First-principles data

- a-InGaZnO (In:Ga:Zn = 2:3:1), In atom (bonded to 6 O; 3.46 Å from the defect) at interstitial H (charge +1; as a hydroxyl; nearest metals Ga at 2.6 Å, In at 2.6 Å, Ga at 2.7 Å, In at 2.8 Å and In at 3.0 Å): HSE06 on r2SCAN geometries (remark: such values missed their lab check, which had only other elements; a learned potential made the glass; the sign means little, as η is near 1) quadrupole coupling C_Q of ¹¹⁵In -219 MHz
- melt-quenched amorphous InGaZnO₄ (quench rate 270 K/ps), In atom (with a share of the trapped electrons; neighbours O at 2.11, 2.15, 2.17 and 2.18 Å; nearest metal Ga at 3.03 Å; 1.98 Å from the defect) at an O vacancy (charge 0; the missing O was bonded to 2 In and 1 Ga; nearest metals Ga at 1.7 Å, In at 2.0 Å, In at 2.5 Å, Zn at 2.9 Å and In at 3.0 Å): r²SCAN (remark: such values missed their lab check, which had only other elements; a learned potential made the glass) quadrupole coupling C_Q of ¹¹⁵In -122 MHz, field-gradient asymmetry η 0.37
- a-InGaZnO (In:Ga:Zn = 5:1:3), In atom (bonded to 5 O; to 6 O without the defect; 2.29 Å from the defect) at an O vacancy (charge +2; the missing O was bonded to 3 In and 1 Zn; nearest metals In at 2.3 Å, In at 2.3 Å, Zn at 2.6 Å, In at 2.6 Å and In at 3.7 Å): LAK on r2SCAN geometries (remark: such values missed their lab check, which had only other elements; a learned potential made the glass) quadrupole coupling C_Q of ¹¹⁵In -123 MHz
- a-InGaZnO (In:Ga:Zn = 2:1:1), In atom (bonded to 6 O at 2.05 to 2.31 Å), quenched structure 7, no defects: r2SCAN with semicore states (remark: such values missed their lab check, which had only other elements; a learned potential made the glass) quadrupole coupling C_Q of ¹¹⁵In -299 MHz
- amorphous ternary oxide containing indium and gallium in a mole ratio of 1 to 1, In atom (with a share of the trapped electrons; neighbours O at 2.09, 2.10, 2.19 and 2.21 Å; nearest metal Ga at 2.97 Å; 1.91 Å from the defect) at an O vacancy (charge 0; the missing O was bonded to 2 In and 1 Ga; nearest metals Ga at 1.7 Å, In at 1.9 Å, In at 2.0 Å, Ga at 3.7 Å and In at 3.7 Å): LAK on r2SCAN geometries (remark: such values missed their lab check, which had only other elements; a learned potential made the glass; the structure isn't a minimum in HSE06) quadrupole coupling C_Q of ¹¹⁵In 217 MHz, field-gradient asymmetry η 0.50
- amorphous In-Ga-Zn oxide (In:Ga:Zn = 2:2:1), In atom (bonded to 5 O; 2.60 Å from the defect) at interstitial H (charge +1; as a hydroxyl; nearest metals In at 2.4 Å, In at 2.6 Å, Ga at 2.7 Å, In at 3.1 Å and In at 3.3 Å): LAK on r2SCAN geometries (remark: such values missed their lab check, which had only other elements; a learned potential made the glass; includes a lasting rearrangement of the glass) quadrupole coupling C_Q of ¹¹⁵In 219 MHz
- a-InGaZnO (In:Ga:Zn = 5:1:6), In atom (bonded to 5 O; 3.86 Å from the defect) at an O vacancy (charge 0; the missing O was bonded to 1 In and 3 Zn; nearest metals In at 1.5 Å, Zn at 1.8 Å, Zn at 1.9 Å, Zn at 2.6 Å and Zn at 3.0 Å): LAK on r2SCAN geometries (remark: such values missed their lab check, which had only other elements; a learned potential made the glass) quadrupole coupling C_Q of ¹¹⁵In 256 MHz
- a-InGaZnO (In:Ga:Zn = 10:1:1), In atom (bonded to 5 O; 2.72 Å from the defect) at interstitial H (charge -1; as a hydroxyl; nearest metals In at 2.6 Å, Ga at 2.7 Å, In at 2.7 Å, In at 2.7 Å and In at 2.8 Å): LAK on r2SCAN geometries (remark: such values missed their lab check, which had only other elements; a learned potential made the glass; it may ionize in a larger cell; metals trap two of the electrons, and in HSE06 such forms are almost never as stable as charge +1) quadrupole coupling C_Q of ¹¹⁵In -219 MHz
- a-InGaZnO (In:Ga:Zn = 4:1:1), In atom (bonded to 5 O; 3.48 Å from the defect) at an O vacancy (charge +2; the missing O was bonded to 3 In and 1 Ga; nearest metals Ga at 2.1 Å, In at 2.5 Å, In at 2.5 Å, In at 2.6 Å and Zn at 2.8 Å): r²SCAN (remark: such values missed their lab check, which had only other elements; a learned potential made the glass; the sign means little, as η is near 1) quadrupole coupling C_Q of ¹¹⁵In -194 MHz, field-gradient asymmetry η 0.99
- a-InGaZnO (In:Ga:Zn = 4:2:3), In atom (bonded to 5 O at 2.05 to 2.19 Å), quenched structure 5, no defects: r2SCAN with semicore states (remark: such values missed their lab check, which had only other elements; a learned potential made the glass) quadrupole coupling C_Q of ¹¹⁵In 210 MHz
- amorphous ternary oxide containing indium and gallium in a mole ratio of 3 to 1, In atom (bonded to 6 O; 3.62 Å from the defect) at an O vacancy holding one H (charge -1; as H on metal; the missing O was bonded to 3 In and 1 Ga; nearest metals Ga at 1.3 Å, In at 1.7 Å, In at 2.6 Å, In at 2.6 Å and In at 3.7 Å): r²SCAN (remark: such values missed their lab check, which had only other elements; a learned potential made the glass; metals trap two of the electrons, and in HSE06 such forms are almost never as stable as charge +1) quadrupole coupling C_Q of ¹¹⁵In -121 MHz, field-gradient asymmetry η 0.21
- amorphous In-Zn oxide (In:Zn = 5:1), In atom (bonded to 6 O; 2.92 Å from the defect) at interstitial H (charge +1; as a hydroxyl; nearest metals Zn at 2.2 Å, In at 2.5 Å, In at 2.5 Å, Zn at 2.7 Å and In at 2.8 Å): HSE06 on r2SCAN geometries (remark: such values missed their lab check, which had only other elements; a learned potential made the glass) quadrupole coupling C_Q of ¹¹⁵In 120 MHz
- a-InGaZnO (In:Ga:Zn = 2:1:2), In atom (bonded to 5 O at 2.03 to 2.25 Å), quenched structure 1, no defects: LAK on r2SCAN geometries (remark: such values missed their lab check, which had only other elements; a learned potential made the glass) quadrupole coupling C_Q of ¹¹⁵In -239 MHz
- glassy In₂O₃, In atom (bonded to 5 O; to 4 O without the defect; 3.60 Å from the defect) at an O vacancy (charge +2; the missing O was bonded to 4 In; nearest metals In at 2.2 Å, In at 2.3 Å, In at 2.3 Å, In at 2.7 Å and In at 3.6 Å): HSE06 on r2SCAN geometries (remark: such values missed their lab check, which had only other elements; a learned potential made the glass; includes a lasting rearrangement of the glass) quadrupole coupling C_Q of ¹¹⁵In -215 MHz
- amorphous ternary oxide containing indium and zinc in a mole ratio of 2 to 1, In atom (bonded to 6 O; to 5 O without the defect; 2.55 Å from the defect) at interstitial H (charge -1; as a hydroxyl; nearest metals In at 2.5 Å, In at 2.8 Å, In at 2.8 Å, In at 3.1 Å and In at 3.4 Å): r²SCAN (remark: such values missed their lab check, which had only other elements; a learned potential made the glass; metals trap two of the electrons, and in HSE06 such forms are almost never as stable as charge +1; includes a lasting rearrangement of the glass) quadrupole coupling C_Q of ¹¹⁵In 114 MHz, field-gradient asymmetry η 0.48
- a-InGaZnO (In:Ga:Zn = 3:1:2), In atom (bonded to 5 O and 1 H; to 6 O without the defect; 1.95 Å from the defect) at an O vacancy holding one H (charge +1; as H on metal; the missing O was bonded to 2 In and 2 Zn; nearest metals Zn at 1.9 Å, In at 2.1 Å, In at 2.9 Å, Zn at 3.1 Å and Ga at 3.1 Å): r²SCAN (remark: such values missed their lab check, which had only other elements; a learned potential made the glass) quadrupole coupling C_Q of ¹¹⁵In -169 MHz, field-gradient asymmetry η 0.75
- amorphous ternary oxide containing indium and zinc in a mole ratio of 1 to 1, In atom (with a share of the trapped electrons; neighbours O at 2.07, 2.22, 2.23 and 2.27 Å; nearest metal Zn at 2.80 Å; 3.29 Å from the defect) at interstitial H (charge -1; as a hydroxyl; nearest metals In at 2.6 Å, In at 2.7 Å, In at 2.7 Å, Zn at 2.9 Å and Zn at 3.1 Å): LAK on r2SCAN geometries (remark: such values missed their lab check, which had only other elements; a learned potential made the glass; metals trap two of the electrons, and in HSE06 such forms are almost never as stable as charge +1; includes a lasting rearrangement of the glass) quadrupole coupling C_Q of ¹¹⁵In -133 MHz, field-gradient asymmetry η 0.34
- amorphous In-Ga-Zn oxide (In:Ga:Zn = 3:1:1), In atom (bonded to 5 O at 2.06 to 2.17 Å), defect-free, quenched sample 4: r2SCAN with semicore states (remark: such values missed their lab check, which had only other elements; a learned potential made the glass) quadrupole coupling C_Q of ¹¹⁵In 142 MHz
- amorphous ternary oxide containing indium and gallium in a mole ratio of 2 to 1, In atom (bonded to 5 O at 2.08 to 2.24 Å), quenched structure 1, no defects: r²SCAN (remark: such values missed their lab check, which had only other elements; a learned potential made the glass) quadrupole coupling C_Q of ¹¹⁵In 195 MHz, field-gradient asymmetry η 0.26